DFT results

| compound | system | theory | r(C···Si) of the scissile bond in the transition structure [Å] | imaginary frequency of the transition state (magnitude, rigid slab) [cm⁻¹] | net Bader charge of the adsorbate at the transition state [e] | ΔE<sub>ZPE</sub>‡ for the forward reaction [eV] |
|---|---|---|---|---|---|---|
| elementary step SiH<sub>3</sub>CH<sub>3</sub>* ⟶ CH<sub>3</sub>* + SiH<sub>3</sub>* on CoSi<sub>2</sub>(111) (Si termination) precovered with 1.8 PF<sub>3</sub>/nm² | 1.12 nm² cell | rev-vdW-DF2 | 2.44 | 300 | -0.10 | -0.05 |